Simulation summary

Tl2SrVCl6 in R-3
functional: r2SCAN+U+rVV10
magnetic moment: 0.00 μB per atom

Fe2CoNiN in P4/mmm
functional: r²SCAN
magnetic moment: 1.55 μB per atom